Simulation summary

DFT (r2SCAN) predicts that IrZnCa2O6 (C2/m) has an elastic constant C11 of 231 GPa, an elastic constant C12 of 98.7 GPa, an elastic constant C13 of 128 GPa, an elastic constant C22 of 236 GPa, an elastic constant C23 of 110 GPa and an elastic constant C33 of 252 GPa. r²SCAN+U predicts that Co2SrO4 (P21/m) has an elastic constant C44 of 44.6 GPa, an elastic constant C55 of 81.5 GPa, an elastic constant C66 of 97.2 GPa, an elastic constant C15 of 0.3 GPa, an elastic constant C25 of 0.3 GPa and an elastic constant C35 of 0.8 GPa. DFT (r2SCAN) gives Y3Au2Ga9 (Immm) an elastic constant C44 of 54.1 GPa, an elastic constant C55 of 59.8 GPa and an elastic constant C66 of 39.6 GPa. DFT (r2SCAN) predicts that LuPtGe (Pnma) has an elastic constant C11 of 207 GPa, an elastic constant C12 of 71.7 GPa, an elastic constant C13 of 81.8 GPa, an elastic constant C22 of 243 GPa, an elastic constant C23 of 151 GPa and an elastic constant C33 of 234 GPa. r²SCAN+rVV10 gives Bi2CaF12 (P-1) an elastic constant C44 of 11.9 GPa, an elastic constant C55 of 16.1 GPa, an elastic constant C66 of 7.1 GPa, an elastic constant C14 of 3.8 GPa, an elastic constant C15 of -1.8 GPa and an elastic constant C16 of -0.9 GPa. DFT (r2SCAN) gives Fe4Ge (P-1) an elastic constant C45 of 13.7 GPa, an elastic constant C46 of -22.3 GPa and an elastic constant C56 of -7.5 GPa. r²SCAN+U predicts that GaVO2 (C2/m) has an elastic constant C46 of -14.4 GPa. DFT (r2SCAN) predicts that In2Ag3La (Cmmm) has an elastic constant C44 of 35.9 GPa, an elastic constant C55 of 30.1 GPa and an elastic constant C66 of 31.2 GPa.